## CdEuSn(10-10) slab in #186, 4.2 Å thick layer
HISS results
remark: doubtful
density of states within about 0.2 eV of the Fermi level: 0.185 states/eV per atom

## Rb2TaCl6 in Fm-3m, (111) surface, 5.7 Å film
DFT (PBEsol) results
density of states within about 0.2 eV of the Fermi level: 1.147 states/eV per atom

## Rh3SiY2(10-10) slab in #194, 14.2 Å thick layer
hybrid DFT (HSE06) results
density of states within about 0.2 eV of the Fermi level: 0.421 states/eV per atom

## AgAu3(11-20) slab in #187, 7.1 Å thick layer
DFT (r2SCAN) results
remark: doubtful
density of states within about 0.2 eV of the Fermi level: 0.387 states/eV per atom

## Al4Cu5Ni(0 1 0) slab in #8, 8.1 Å thick layer
DFT (PBEsol) results
density of states within about 0.2 eV of the Fermi level: 0.418 states/eV per atom

## Nb2Ru(10-10) slab in #164, 11.7 Å thick layer
MS1 results
density of states within about 0.2 eV of the Fermi level: 0.813 states/eV per atom

## LaPdNiGe2 in P4/nmm, (100) surface, 8.4 Å film
DFT (PBEsol) results
density of states within about 0.2 eV of the Fermi level: 0.491 states/eV per atom

## LaAu2ZnGa in I-4m2
r²SCAN+SOC results
density of states within about 0.2 eV of the Fermi level: 0.593 states/eV per atom

## Sn5As4P in I4/mmm, (100) surface, 6.0 Å film
HISS results
remark: doubtful: the cell's symmetry or starting geometry may have kept it from a lower structure
density of states within about 0.2 eV of the Fermi level: 0.404 states/eV per atom

## GeNb4Se8 in #12, 2D form, 1-layer-thick film
rVV10 results
density of states within about 0.2 eV of the Fermi level: 0.605 states/eV per atom

## Sc3AsTe in P21/m, (100) surface, 19.2 Å film
hybrid DFT (HSE06) results
density of states within about 0.2 eV of the Fermi level: 0.564 states/eV per atom

## SrRhF6 in R-3m, (11-20) surface, 3.6 Å film
DFT (PBEsol) results
density of states within about 0.2 eV of the Fermi level: 0.911 states/eV per atom
spin polarisation near the Fermi level: -97.24 %
largest spin moment on one atom: 0.592 μB

## ordered Ba0.5Sr0.5Au2, thin film exposing the (100) face, ~7 Å thick ({11-20} of the parent hexagonal lattice), outermost Au replaced by Ag
DFT (PBEsol) results
density of states within about 0.2 eV of the Fermi level: 0.341 states/eV per atom

## Cu3Ni in #166
DFT (PBEsol) results
density of states within about 0.2 eV of the Fermi level: 0.542 states/eV per atom

## IrNi3(1 1 0) slab in #123, 7.3 Å thick layer
hybrid DFT (HSE06) results
remark: doubtful: the cells may be in different spin or electronic states, so their differences needn't come from the stated change
density of states within about 0.2 eV of the Fermi level: 0.260 states/eV per atom
spin polarisation near the Fermi level: -33.97 %
largest spin moment on one atom: 1.181 μB

## CoIr(10-11) slab in #166, 9.1 Å thick layer
hybrid DFT (HSE06) results
remark: doubtful: the cells may differ in a second way, such as a distortion that only some of them made, so their differences needn't come from the stated change
density of states within about 0.2 eV of the Fermi level: 0.439 states/eV per atom
spin polarisation near the Fermi level: -1.93 %
largest spin moment on one atom: 2.231 μB

## Rh4CoGa5 in P4/mmm, (110) surface, 4.2 Å film
DFT (PBEsol) results
density of states within about 0.2 eV of the Fermi level: 0.813 states/eV per atom
spin polarisation near the Fermi level: -27.40 %
largest spin moment on one atom: 1.081 μB

## CGePb2(11-20) slab in #160, 6.1 Å thick layer
WC results
density of states within about 0.2 eV of the Fermi level: 0.326 states/eV per atom

## AgBaZn2(11-20) slab in #160, 11.2 Å thick layer
DFT (PBEsol) results
density of states within about 0.2 eV of the Fermi level: 0.680 states/eV per atom

## Co4Ni(1 0 0) slab in #12, 10.6 Å thick layer
DFT (PBEsol) results
density of states within about 0.2 eV of the Fermi level: 1.142 states/eV per atom
spin polarisation near the Fermi level: -72.79 %
largest spin moment on one atom: 1.813 μB

## Au2GaSb(1 1 0) slab in #122, 11.2 Å thick layer
DFT (r2SCAN) results
density of states within about 0.2 eV of the Fermi level: 0.372 states/eV per atom

## Al4Ni3Ti in #139
DFT (PBEsol) results
density of states within about 0.2 eV of the Fermi level: 0.656 states/eV per atom
spin polarisation near the Fermi level: 4.88 %
shear modulus (Hill average): 78.26 GPa
Young's modulus (Hill average): 199.4 GPa
elastic constant C11: 245.4 GPa
elastic constant C12: 73.19 GPa

## AsCu8(1 1 0) slab in #139, 10.8 Å thick layer
DFT (LDA) results
density of states within about 0.2 eV of the Fermi level: 0.318 states/eV per atom

## VNiGa2 in P4/mmm, (110) surface, 7.7 Å film
DFT (r2SCAN) results
density of states within about 0.2 eV of the Fermi level: 0.630 states/eV per atom